DFT results

When Ba4Si2SeS7 (P1) is calculated with GGA-PBEsol, the energy of mixing from Ba2SiSe4 and Ba2SiS4 in the P21/m structure is 6.960 meV/atom.